First-principles data

compound	space group	theory	remark	ratio of bulk to shear moduli (K/G)	P-wave velocity VP [km s⁻¹]	shear wave velocity [km s⁻¹]	Debye-averaged speed of sound [km s⁻¹]	θ_Debye [K]	minimum phonon thermal conductivity [W m-1 K-1]
Ge1 In1 Pt1	R-3m, no. 166	DFT (r2SCAN)	metallic, and in good metals electrons carry most of the heat	4.61	3.72	1.53	1.73	190	0.51
Mg4 Y1 Zn1	Pmma, no. 51	DFT (r2SCAN)	metallic, and in good metals electrons carry most of the heat	1.97	5.08	2.79	3.11	327	0.74
Cu1 Rh6 Zn5	Immm, no. 71	DFT (r2SCAN)	metallic, and in good metals electrons carry most of the heat	2.54	5.34	2.71	3.04	383	1.1
Pd4Au3Zn2	C2/m	DFT (r2SCAN)	metallic, and in good metals electrons carry most of the heat	5.03	3.85	1.53	1.73	207	0.62
Nb2Ni2Ru	P4/mbm	DFT (r2SCAN)	metallic, and in good metals electrons carry most of the heat	2.71	6.09	3.03	3.40	419	1.2
Hf2TiTaN	P4/mmm	DFT (r2SCAN)	metallic, and in good metals electrons carry most of the heat	1.78	5.08	2.88	3.20	375	0.93
SrLaIr	P21/m	DFT (r2SCAN)	metallic, and in good metals electrons carry most of the heat	3.10	2.81	1.33	1.50	140	0.30
Sr2CrPt3As4	P-4m2	DFT (r2SCAN)	metallic, and in good metals electrons carry most of the heat	2.56	4.08	2.07	2.32	254	0.62
Al1 Au2 Pd3	Cmmm, no. 65	DFT (r2SCAN)	metallic, and in good metals electrons carry most of the heat	4.07	4.10	1.76	1.99	238	0.68
Pd1 Pt2 Si2 Sr1	P-3m1, no. 164	DFT (r2SCAN)	metallic, and in good metals electrons carry most of the heat	2.59	4.27	2.15	2.41	271	0.68
C5 Ni3 Y4	C2/m, no. 12	DFT (r2SCAN)	metallic, and in good metals electrons carry most of the heat	2.07	5.89	3.19	3.56	433	1.1
RbAuTe	P63/mmc	r2SCAN+rVV10	-	1.91	2.88	1.60	1.78	166	0.33